Calculated properties

Compound & Symmetry & System & Method & Remark & Result \\
\hline
dissociation of adsorbed HCOOH into adsorbed CHOH and O on C$_{2}$H$_{5}$-precovered Ru(10$\bar{1}$5) (5.9 C$_{2}$H$_{5}$ per nm²) & - & in-plane cell area 1.35 nm² & rev-vdW-DF2 & the layer has a lower arrangement that the search missed; the layer rearranges into a higher form than its reference, and a lower one may exist; the search may have missed a lower arrangement of the layer & r(O···C) of the scissile bond in the transition structure 1.87 Å; ν$_{imag}$ of the transition state (magnitude, slab frozen) 308 cm^-1; net Bader charge on the adsorbate in the activated complex -0.72 e; zero-point vibrational energy correction to the forward reaction barrier -0.03 eV \\
dissociation of adsorbed SiN(CH$_{3}$)$_{2}$ into adsorbed N(CH$_{3}$)$_{2}$ and Si on Co/Si-terminated CoSi$_{2}$(110) & - & - & harmonic transition-state theory on r2SCAN+rVV10//rev-vdW-DF2 & the same calculation in rev-vdW-DF2 missed its lab check on barriers & log10 k$_{fwd}$ (s⁻¹) at 200 °C -0.9; log10 k$_{fwd}$ (s⁻¹) at 300 °C 1.3; log10 k$_{fwd}$ (s⁻¹) at 400 °C 2.8; common logarithm of the rate constant of the back reaction in s⁻¹ per site, at 300 °C and unit coverages 3.7 \\
amorphous-phase CaMgSi$_{2}$O$_{6}$ & - & reaction Ca-O + NH3 → Ca-NH2 + H-O of one molecule with one Ca-O bond, at one 2.38 Å bond chosen for a low-lying TS, where the attacked Ca has 5 O neighbors and the leaving O has 1 Si and 3 Ca, at 112°, 118° and 136° to the bond & rev-vdW-DF2 on r2SCAN+rVV10 geometries & barely checked against measurements; a learned potential made the glass; other bonds change too; probably about 0.2 eV too low, to judge by coupled cluster on molecules; the search is unsure in glasses with a metal & transition-state energy relative to the gas-phase molecule and pristine glass 1.05 eV; activation energy E$_{a}$ from the lowest-energy pre-reaction state at the bond 0.87 eV \\
amorphous HfO$_{2}$ surface at a coverage of 6.7 OH per nm² & - & surface O atom (bonded to Hf, and to Si of the adsorbate; accepting an H bond from O; 1.1 Å below the adsorbate-free surface's top heavy atom) beside reacted SiMeCl3 (split into CH3Cl2Si (on O) and Cl (on Hf)), adsorbed at an areal density of 0.84/nm² & PBEsol ΔSCF on r2SCAN+rVV10 geometries & its lab check passed, but had no case like this; one small patch, and a learned potential made the glass; other products may be lower & O 1s BE (vs. E$_{vac}$ of the adsorbate-free surface, one-point calibration to experiment) 536.01 eV; O 1s relative binding energy (substrate line set to zero) 1.49 eV \\
a single Zn adatom on Si(111), with one Cl on each top Si atom & - & - & r2SCAN+rVV10 & - & shortest distance to an Cl atom at the most stable adsorption site 3.75 Å; height h at the preferred adsorption site, above the top atom of the clean surface 3.04 Å; q$_{Bader}$ at the most stable adsorption site 0.03 e; adatom local spin magnetic moment, magnitude, by Hirshfeld analysis at the energetically most favorable site 0.00 μB \\
OH-terminated α-cristobalite SiO$_{2}$(101) with 4.9 OH nm⁻² as single silanols & - & reaction O-AlMe2* + MeOH → O-AlMe(OMe)* + CH4 (co-reactant's ligand exchange; following O-H* + AlMe3 → O-AlMe2* + CH4; the grafted Al is bonded to one O and one OH of the surface), in-plane supercell area of 1.63 nm² & transition-state theory on HSE06-D3(BJ)//r2SCAN+rVV10 & r2SCAN+rVV10 missed its lab check on barriers & log10(k/s⁻¹) from the adsorbed state at 100 °C 1.9; log10(k/s⁻¹) from the adsorbed state at 200 °C 4.1; log10(k/s⁻¹) from the adsorbed state at 300 °C 5.5; log10(k/s⁻¹) from the adsorbed state at 400 °C 6.4 \\
gas-phase ligand exchange ZnCl2 + Al(N(CH3)2)3 → Zn(N(CH3)2)Cl + Al(N(CH3)2)2Cl & - & - & collision-limit rate theory on r2SCAN-D4//ωB97X-D3(BJ) & not checked against measurements; no saddle was found, and the real rate may be far lower; the pair may be trapped as a complex & log10 rate constant (upper bound, cm3 molecule-1 s-1, 100 °C, high-P limit) -11.6; log10 rate constant (upper bound, cm3 molecule-1 s-1, 200 °C, high-P limit) -10.7; log10 rate constant (upper bound, cm3 molecule-1 s-1, 300 °C, high-P limit) -10.2; log10 rate constant (upper bound, cm3 molecule-1 s-1, 400 °C, high-P limit) -9.9 \\
gaseous BMe(NMe3) & - & name: methyl(trimethylamine)boron & binary-encounter-Bethe (BEB) theory on G0W0 levels//ωB97X-D3(BJ) & not checked against measurements & incident electron energy at maximum ionization cross section 68 eV \\
InP & F-43m & ordered alloy with Sn on 1 of 8 In sites, neutral In7SnP8 cell of symmetry F-43m, in tension along [111], other stresses relaxed & r2SCAN & - & strain energy at 15% tensile strain 138.1 meV/atom; strain energy at 17.5% tensile strain 181.0 meV/atom; strain energy at 18.8% tensile strain 202.7 meV/atom; strain energy at 20% tensile strain 223.9 meV/atom \\
gas-phase reaction of IrCl(CO)$_{2}$ with H$_{2}$ giving the oxidative-addition product IrH$_{2}$Cl(CO)$_{2}$ & - & - & ωB97M-V//ωB97X-D3(BJ) & this method missed its lab check on transition metals' reaction enthalpies & Gibbs free energy of reaction at 200 °C and 1 bar -26.3 kJ mol⁻¹; Gibbs free energy of reaction at 300 °C and 1 bar -13.7 kJ mol⁻¹; Gibbs free energy of reaction at 400 °C and 1 bar -1.2 kJ mol⁻¹ \\
coherent epitaxial Si$_{0.5}$Ge$_{0.5}$ film on Si(001) & - & Ge atom (bonded to 3 Si at 2.41 to 2.46 Å; 3.5 Å from the defect's centre; 0.5 Å into the Si0.5Ge0.5 from the interface) at a Si vacancy (charge -2; 2.0 Å into the Si from the interface) in a stack & PBEsol ΔSCF on HSE06 geometries & atoms' shifts narrowly missed their lab check; one small model of the interface & Ge 2p binding energy shift referenced to the average in the interior of defect-free Si$_{0.5}$Ge$_{0.5}$ -0.92 eV; initial-state component of the Ge 2p binding-energy shift, referenced to the average peak position inside the pristine Si$_{0.5}$Ge$_{0.5}$ -0.85 eV; core-hole screening term in the germanium 2p photoemission shift from the mean line inside the Si$_{0.5}$Ge$_{0.5}$ before the defect is introduced -0.07 eV \\
hydroxylated rutile SnO$_{2}$(110) with terminal OH groups at 4.7 per nm² and bridging OH groups at 4.7 per nm² & - & surface O atom (bonded to H and Sn, and to In of the adsorbate; 0.1 Å above the adsorbate-free surface's top heavy atom; one of 2 alike) beside the adsorbed product of the step O-H* + O-InMe2* → (O)2InMe* + CH4 (earlier: InMe3 binds at O-H and loses Me as CH4), adsorbed at an areal density of 0.78/nm² & HSE06 ΔSCF on r2SCAN+rVV10 geometries & its lab check passed, but had no case like this; the product may have lower forms & O 1s BE (vs. E$_{vac}$ of the adsorbate-free surface, one-point calibration to experiment) 537.20 eV; O 1s relative binding energy (substrate line set to zero) 1.16 eV \\